formula; symmetry; method; remark; long-wavelength transverse optical (TO) phonon frequency [cm^-1]; lab value
GdFeO3; Pnma; revPBE+D3; the highest polar mode's; 514; -
FePS3; C2/m; revPBE; the highest polar mode's; 547; -
B1 MnO; -; revPBE+D3; D3 may have made this false; 169; zone-centre TO phonon 268 cm⁻¹ (298 K, infrared absorption)
MnCoNiLi3O6; C2, monoclinic; HSEsol; the highest polar mode's; 646; -
pyrope garnet Al2Mg3Si3O12; -; PBE+D3; the highest polar mode's; 949; -
SnZrS3; Pnma, orthorhombic; revPBE+D3; the highest polar mode's; 343; -
CdCl2; R-3m, rhombohedral; HSE; the highest polar mode's; 207; -
β-MnS; F-43m; optB86b-vdW; -; 296; -
CdSiP2; I-42d, tetragonal; B3LYP; the highest polar mode's; 462; -
cubic PbF2; -; LDA; -; 126; zone-centre TO phonon 102 cm⁻¹ (fluorite, infrared-active F1u mode)
cubic ZrBaO3; -; BEEF-vdW; the highest polar mode's; 467; -
fluorite-type SrCl2; Fm-3m; LDA; -; 155; zone-centre TO phonon 138 cm⁻¹ (single crystal, 300 K, from classical oscillator fit to measured reflectivity, far-infrared reflectivity)